According to r2SCAN meta-GGA, Ac<sub>3</sub>Mg<sub>3</sub>Ni<sub>2</sub>Zn [P-62m, #189] has a volume per atom of 25.1 Å³ per atom.
According to r2SCAN meta-GGA, V<sub>8</sub>Al<sub>4</sub>C<sub>3</sub>N [P-3m1, #164] has a computed E<sub>g</sub> of 0.00 eV.